{"compound": "near-interfacial C_i defect in the SiO2-on-4H-SiC(11-20) structure", "system": "d = 0.7 Å into a-SiO2 (interface 2), coordination 1 C + 1 O for charge +2 and 1 O + 2 Si for charge -2", "method": "r2SCAN", "remark": "one site in one model; one charge is only metastable; a lower electronic state wasn't relaxed; includes a wider rearrangement of the stack; the defect moves or rebonds away from this site; its depth differs with its charge; the same calculation in HSE06 missed its lab check", "thermodynamic charge-state transition energy (-1/-2) measured from the valence band top of 4H-SiC [eV]": 4.08}